First-principles data

Al(C2H5)2(CH3O) adsorbed on the ZrAl3(110) surface, D0₂₃ structure, Al-terminated by detailed balance with unit sticking on RPBE//rev-vdW-DF2 (remark: the same calculation in rev-vdW-DF2 missed its lab check on binding energies; some starts fell apart, so it may be short-lived) -> desorption rate constant at 200 °C, log10(k/s⁻¹) 10.5, desorption rate constant at 300 °C, log10(k/s⁻¹) 11.9, desorption rate constant at 400 °C, log10(k/s⁻¹) 12.9